compound	symmetry	method	strain-induced change in Eg (HSE06, 1% in-plane tension) [meV]
rhombohedral Zn2In2S5	R3m	HSE06, on optB86b-vdW's cells	60
WO3	R3c	HSE06, on r2SCAN+rVV10's cells	-84